Calculated properties

The reaction Hf(NEtMe)4 → HfC12H32N4(H)* (in which the surface's O-H bond parts, with what it took from the surface in brackets; Hf(NEtMe)4 = tetrakis(ethylmethylamido)hafnium) at a full inhibitor layer of (dimethylamino)trimethylsilane (bound by SiMe3(NMe2) + H* → SiC3H9* + C2H7N; 2.5 per nm²) on amorphous HfO2 with 6.7 OH/nm² (cell footprint 1.19 nm², gas pressure set to 10 Pa) was studied in transition-state theory on optB88-vdW//r2SCAN+rVV10 (remark: not checked against measurements; a product has no bond to the surface, and might desorb; an unconfirmed saddle; one patch of a glass that a learned potential made; the product can fall back, so it assumes a further step that takes 1 s; with estimated vibrations), where its log₁₀ of the net reaction rate per surface site (s⁻¹) at 150 °C, side reactions ignored equals -8.6, its log₁₀ of the net reaction rate per surface site (s⁻¹) at 250 °C, side reactions ignored equals -10.4 and its log₁₀ of the net reaction rate per surface site (s⁻¹) at 350 °C, side reactions ignored equals -11.7.
Within transition-state theory on rev-vdW-DF2//r2SCAN+rVV10, the reaction ZrCp(NMe2)3 → C11H22N3Zr* + H* (by C-H scission; ZrCp(NMe2)3 = (cyclopentadienyl)tris(dimethylamido)zirconium) at a full inhibitor layer of aniline (bound by aniline → C6H6N* + ½ H2; 2.7 per nm²), less one molecule per cell, on bare W(110) surface (cell footprint 1.48 nm², gas pressure set to 10 Pa) (remark: not checked against measurements; assumes that the H is carried off; with estimated vibrations) is found to have a log₁₀ of the net reaction rate per surface site (s⁻¹) at 150 °C, side reactions ignored of 2.2, a log₁₀ of the net reaction rate per surface site (s⁻¹) at 250 °C, side reactions ignored of 0.4 and a log₁₀ of the net reaction rate per surface site (s⁻¹) at 350 °C, side reactions ignored of -0.8.
The reaction O-[C10H23Si]* + HfCl4 → O-HfCl3* + [C10H23Si]Cl at a full inhibitor layer of (dimethylamino)dimethyl(octyl)silane (bound by SiMe2(nOct)(NMe2) + H* → SiC10H23* + C2H7N; 2.8 per nm²) on amorphous SiO2 with 4.1 OH per nm² (1.45 nm² cell, gas at 10 Pa) was studied in transition-state theory on r2SCAN+rVV10 (remark: not checked against measurements; an unconfirmed saddle; one patch of a glass that a learned potential made; the slab has a lower form; with estimated vibrations), where its log₁₀ of the net reaction rate per surface site (s⁻¹) at 150 °C, side reactions ignored equals -19.8, its log₁₀ of the net reaction rate per surface site (s⁻¹) at 250 °C, side reactions ignored equals -16.2 and its log₁₀ of the net reaction rate per surface site (s⁻¹) at 350 °C, side reactions ignored equals -13.7.
The reaction Ru(EtCp)* + H2 → RuH(EtCp)* + H* (with that H on an atom that held the fragment) on TiN(111), with a full layer of O in the places of the next N, and H on one O in three, carrying the product of O-H* + Ru(EtCp)2 → O-Ru(EtCp)* + EtCpH (cell footprint 0.93 nm², gas pressure set to 10 Pa) was studied in transition-state theory on r2SCAN+rVV10 (remark: not checked against measurements; the precursor's own reaction is doubtful; the product can fall back, so it assumes a further step that takes 1 s; the reference surface relaxed to a lower form), where its log₁₀ of the net reaction rate per surface site (s⁻¹) at 150 °C, side reactions ignored equals -15.6, its log₁₀ of the net reaction rate per surface site (s⁻¹) at 250 °C, side reactions ignored equals -14.7, its log₁₀ of the net reaction rate per surface site (s⁻¹) at 350 °C, side reactions ignored equals -14.1 and its log₁₀ of the net reaction rate per surface site (s⁻¹) at 450 °C, side reactions ignored equals -13.6.
Within transition-state theory on r2SCAN+rVV10, the reaction Ru(EtCp)2 → C14H17Ru* + H* (by C-H scission, on the surface's metal atoms; Ru(EtCp)2 = bis(ethylcyclopentadienyl)ruthenium) at a full inhibitor layer of aniline (bound by aniline → C6H6N* + ½ H2; 4.0 per nm²) on Ru(0001) with a (2×2) overlayer of 0.25 ML O in hcp hollow sites (cell footprint 1.76 nm², gas pressure set to 10 Pa) (remark: not checked against measurements; assumes that the H is carried off; with estimated vibrations) is found to have a log₁₀ of the net reaction rate per surface site (s⁻¹) at 150 °C, side reactions ignored of -14.9, a log₁₀ of the net reaction rate per surface site (s⁻¹) at 250 °C, side reactions ignored of -12.2 and a log₁₀ of the net reaction rate per surface site (s⁻¹) at 350 °C, side reactions ignored of -10.2.
Within transition-state theory on rev-vdW-DF2//r2SCAN+rVV10, the reaction Ru(EtCp)2 → C14H17Ru* + H* (by C-H scission; Ru(EtCp)2 = bis(ethylcyclopentadienyl)ruthenium) at a full inhibitor layer of thiophene (bound by thiophene → C4H3S* + ½ H2; 4.7 per nm²), less one molecule per cell, on bare Cu(111) (1.48 nm² cell, gas at 10 Pa) (remark: not checked against measurements; assumes that the H is carried off; with estimated vibrations) is found to have a log₁₀ of the net reaction rate per surface site (s⁻¹) at 150 °C, side reactions ignored of -12.6, a log₁₀ of the net reaction rate per surface site (s⁻¹) at 250 °C, side reactions ignored of -10.3 and a log₁₀ of the net reaction rate per surface site (s⁻¹) at 350 °C, side reactions ignored of -8.7.